{"formula": "CdSrSi", "sg": "I-4m2, no. 119", "case": "on the lattice of SrAgSi", "xc": "HSE12s", "DOS near EF (about ±0.2 eV) [states/eV per atom]": 0.390}
{"formula": "CaGeO", "sg": "P4/nmm, no. 129", "xc": "HSE06", "DOS near EF (about ±0.2 eV) [states/eV per atom]": 0.232}
{"formula": "Au2CuV", "sg": "I-4m2, no. 119", "xc": "HSE06", "remark": "not the ground state; doubtful: the cell isn't fully relaxed", "DOS near EF (about ±0.2 eV) [states/eV per atom]": 0.532, "spin polarization ratio near the Fermi energy [%]": 36.49, "maximum site-projected spin moment [μB]": 2.728}
{"formula": "CoNi2Cu", "sg": "P4/mmm", "case": "on the lattice of CoPt2Cu", "xc": "PBEsol", "DOS near EF (about ±0.2 eV) [states/eV per atom]": 1.046, "average Fermi velocity [10⁵ m/s]": 2.837, "spin polarization ratio near the Fermi energy [%]": -64.99, "maximum site-projected spin moment [μB]": 1.921}
{"formula": "Ti2NbSn", "sg": "Fm-3m", "xc": "r2SCAN", "DOS near EF (about ±0.2 eV) [states/eV per atom]": 0.738, "average Fermi velocity [10⁵ m/s]": 3.436, "directionally averaged bare plasma frequency [eV]": 3.813, "orientation-averaged ρλ product [10⁻¹⁶ Ω m²]": 12.01}
{"formula": "Zr2PdAl3", "sg": "R-3m", "xc": "AM05", "DOS near EF (about ±0.2 eV) [states/eV per atom]": 1.010}
{"formula": "MoCuNi2", "sg": "I4/mmm", "case": "on the lattice of MoPtNi2", "xc": "LAK", "DOS near EF (about ±0.2 eV) [states/eV per atom]": 0.711, "average Fermi velocity [10⁵ m/s]": 2.604, "spin polarization ratio near the Fermi energy [%]": 38.28, "maximum site-projected spin moment [μB]": 0.561}
{"formula": "Si3C2Ge", "sg": "I-4m2", "case": "-3% biaxial strain in the (100) plane", "xc": "LDA", "DOS near EF (about ±0.2 eV) [states/eV per atom]": 0.138}
{"formula": "Mo2TaS5Se", "sg": "P3m1, no. 156", "xc": "rVV10", "DOS near EF (about ±0.2 eV) [states/eV per atom]": 0.292, "G_VRH [GPa]": 33.10, "VRH Young's modulus [GPa]": 82.94, "C11 [GPa]": 191.8, "C12 [GPa]": 56.85, "C13 [GPa]": 15.21}
{"formula": "Zr2MgC", "sg": "R-3m, no. 166", "case": "on the lattice of MgTi2C", "xc": "PBEsol", "DOS near EF (about ±0.2 eV) [states/eV per atom]": 0.366, "average Fermi velocity [10⁵ m/s]": 3.403, "directionally averaged bare plasma frequency [eV]": 3.130, "ħω_p,c [eV]": 2.492, "orientation-averaged ρλ product [10⁻¹⁶ Ω m²]": 22.55, "resistivity–mean free path product in the basal plane [10⁻¹⁶ Ω m²]": 19.54}
{"formula": "GaNi6Nb", "sg": "P-6m2, no. 187", "xc": "r2SCAN", "DOS near EF (about ±0.2 eV) [states/eV per atom]": 0.449}
{"formula": "CuPt2W", "sg": "P4/mmm, no. 123", "xc": "LDA", "DOS near EF (about ±0.2 eV) [states/eV per atom]": 0.444, "average Fermi velocity [10⁵ m/s]": 5.599, "G_VRH [GPa]": 126.6, "VRH Young's modulus [GPa]": 330.2, "C11 [GPa]": 485.8, "C12 [GPa]": 140.4}